Within RPBE on rescaled r2SCAN geometries, cleavage through a sheet of W on Cu sites in the (111) plane of Cu (Fm-3m) (4.52 W per nm² or 1 per 4 primitive cells of the plane, neutral cell, cut between atomic planes 2.06 Å apart) (remark: the same calculation in r2SCAN missed its lab check) is found to have a change in relaxed work of separation per W atom (bulk-to-surface segregation energy, negative if embrittling) of 0.53 eV and a relative change in relaxed W_sep vs. the pure crystal of 16.2 %.

Cleavage through a sheet of W on Al sites in the (111) plane of Al (Fm-3m) (3.63 W per nm² or 1 per 4 primitive cells of the plane, neutral cell, cut between atomic planes 2.30 Å apart) was studied in r²SCAN (remark: this method missed its lab check), where its change in relaxed work of separation per W atom (bulk-to-surface segregation energy, negative if embrittling) equals 0.55 eV and its relative change in relaxed W_sep vs. the pure crystal equals 17.0 %.